First-principles data

CH<sub>3</sub>-terminated Si(111) (one CH<sub>3</sub> per surface Si atom), O atom (bonded to 2 Si of the surface) of reacted H2O2 (split into H2O (with no bond to the surface) and O (on Si)), areal coverage of 0.87 per square nanometer by r²SCAN ΔSCF on r²SCAN+rVV10 geometries (remark: not checked against measurements; other products may be lower) => O 1s core-level shift (CLS) referenced to the O with H and O as bonded neighbors in isolated gas-phase H<sub>2</sub>O<sub>2</sub> -6.04 eV, initial-state part of the O 1s shift (relative to O bonded to H and O in gaseous H2O2) -2.46 eV, final-state (screening) part of the O 1s shift (relative to O bonded to H and O in gaseous H2O2) -3.58 eV
bixbyite indium(III) oxide, P dopant on an In site, charge +2, on the In site with 6 O at 2.13 to 2.23 Å, atom: O with 1 P at 1.59 Å and 3 In at 2.37 to 2.44 Å, 1.6 Å from the defect by PBEsol ΔSCF on r²SCAN geometries (remark: such values missed their lab check) => ΔBE(O 1s) vs. defect-free bulk 2.10 eV